First-principles data

| formula | space group | case | functional | remark | result |
|---|---|---|---|---|---|
| N on S's site beside N on S's site in the same plane in free-standing monolayer 2H-MoS2 | - | - | r²SCAN+rVV10 + SOC | such values missed their lab check | transition level above valence band (-1/-2) 1.98 eV; transition level below conduction band (-1/-2) -0.25 eV; transition level relative to the vacuum level (-1/-2) -4.15 eV |
| the reaction Co(tmeda)Cl2(g) + 4 SiH3Cl(g) → CoSi2(s) + tmeda(g) + 2 SiHCl3(g) + 5 H2(g) | - | tmeda: tetramethylethylenediamine | rev-vdW-DF2 | this method missed its lab check, putting depositions too far uphill | electronic reaction energy -3.01 eV; reaction free energy with each gas at 1 bar (200 °C) -4.56 eV; reaction free energy with each gas at 1 bar (300 °C) -4.83 eV; reaction free energy with each gas at 1 bar (400 °C) -5.11 eV |
| F-terminated m-HfO2(-111) (18.3 F nm⁻²) | - | ligand transfer F* + HCl → Cl* + HF, which hands Cl to a top Hf atom (originally bonded to 5 F and 3 O), 1.31 nm² supercell | ωB97M-V//r²SCAN+rVV10 | not checked against measurements; the ligand ends on another atom; the starting site has a lower form; the surface is metastable, as it has a lower form | reaction energy (from the separated reactants to the separated products) 0.41 eV |
| (0001)-oriented α-Al2O3 with a hydroxylated surface, 15.3 bridge-bonded OH per nm² | - | reaction O-HfCl3* + H2O → O-HfCl2(OH)* + HCl (co-reactant's ligand exchange; following O-H* + HfCl4 → O-HfCl3* + HCl; the grafted Hf is bonded to one O and two OH of the surface), 1.37 nm² supercell | transition-state theory on ωB97M-V//r²SCAN+rVV10 | r2SCAN+rVV10 missed its lab check on barriers; the products lie above the transition state | log10 of the rate constant of crossing the barrier in s⁻¹ (from the adsorbed state, 300 °C) 8.2; log10 of the rate constant of crossing the barrier in s⁻¹ (from the adsorbed state, 400 °C) 9.0 |
| Sn–N hydrolysis step in wet etching of surface-oxidized tin nitride by aqueous acid (H3O⁺ on the Sn(OH)3-NHSn(OH)3 cluster) | - | with 3 extra water molecules treated explicitly, 1 mol L⁻¹ etchant, via hydrolysis | PBE0-D3(BJ)/SMD//B3LYP-D4 | this method missed its lab check; rough, as its top isn't a saddle; the metal has fewer neighbors than in many solids, so may react far more easily than its film; the metal may hold too few waters; ωB97M-V's barriers on metals are below measured ones; forms with a further bridge, which can be much lower, were left out | Gibbs energy barrier at 25 °C (largest rise from the reactants or any minimum reached first) 52.6 kJ/mol; log10 of the Eyring rate per bond in s⁻¹ (25 °C, 1 mol/L of etchant) 3.6 |
| silicon dangling bond back-bonded to three nitrogen atoms near the interface of Si3N4 on polar GaN faces | - | 5.1 Å into the amorphous Si3N4 from interface 2, the N face, (000-1), of GaN against Si3N4, total charge 0, reaction: Si• + HF → Si-F + H | HSE06 hybrid DFT | one path at one site in one model; the start was held apart, and is no minimum; the path dips below its start; not checked against measurements | reaction energy (final less initial state) -0.21 eV |
| Sc2RuSi2 | C2/m, monoclinic | r2SCAN-relaxed structure, b < c < a | HSE06 hybrid DFT | - | mean Fermi velocity 2.78 ×10⁵ m/s |
| a-SiCN:H with 39 at.% H (modeled as Si36N22C28H54) | - | reaction Si-C + H2O → Si-OH + H-C of one molecule with one Si-C bond, in the TS for one 1.92 Å bond picked for low TS energy, with 2 N and 2 C on the attacked Si and 1 H and 3 Si on the leaving C, whose other bonds make 93°, 102° and 146° with the reacting bond | r²SCAN+rVV10 | the glass is a bond-switching model | Bader charge of the attacked Si 2.90 e; Bader charge of the leaving C -2.02 e; Bader charge of the molecule's O -1.35 e; Bader charge of the transferred H 0.56 e |
| MoSi2 | I4/mmm | Cr on Si's site | r2SCAN meta-GGA | not checked against measurements | formation energy relative to that of Cr's most stable site (extreme Mo-rich limit, where a native defect costs no energy) 0.00 eV; formation energy relative to that of Cr's most stable site (extreme Si-rich limit, where a native defect costs no energy) 6.62 eV; formation energy relative to that of Cr's most stable site (chemical potentials midway between their two extremes) 2.20 eV |
| Gd dopant on the Hf site at the 180° (010) domain wall in orthorhombic Pca2_1 Hf0.5Zr0.5O2 | - | same tetragonal pattern in both domains, no polar-layer offset, cation species alternating by plane along [001], defect charge -1, site (0, 0, 0) of the nonpolar parent cell, wall area per defect 53 Å², wall moving by the shift-inside path (O stays within its cation tetrahedron) | LDA on r²SCAN+rVV10 geometries | not checked against measurements; uncorrected for its images' field, which can attract the wall | highest overall climb for the wall to pass the defect (easier direction) 0.381 eV; highest overall climb for the wall to pass the defect (harder direction) 0.602 eV |
| interstitial H atom in the vicinity of the a-Al2O3/a-InGa3Zn2O8 interface | - | 4.0 Å from interface 1 in a-InGa3Zn2O8, bonded to 1 O for q = +1 and to 1 Ga + 1 Zn for q = -1 | HISS | one site in one model; a metastable level in HSE06; includes a wider rearrangement of the stack; the same calculation in HSE06 missed its lab check | transition level above valence band of amorphous InGa3Zn2O8 (0/-1) 1.31 eV |
| a-InGaZnO (In:Ga:Zn = 5:1:3) | - | In atom (bonded to 6 O; 2.60 Å from the defect) at interstitial H (charge +1; as a hydroxyl; nearest metals Zn at 2.3 Å, Zn at 2.6 Å, In at 2.6 Å, In at 2.6 Å and Ga at 2.8 Å) | r2SCAN meta-GGA | such values missed their lab check, which had only other elements; a learned potential made the glass | quadrupole coupling C_Q of ¹¹⁵In 129 MHz; field-gradient asymmetry η 0.88 |